Simulation summary

formula	space group	method	result
Ru₂Ni	C2/c, no. 15	r2SCAN+rVV10	average DOS within approximately ±0.2 eV of the Fermi level 0.992 states/eV per atom
ZrCuGe	P6₃/mmc, no. 194	HISS	lowest zone-center optical phonon frequency (negative if imaginary) 79.06 cm^-1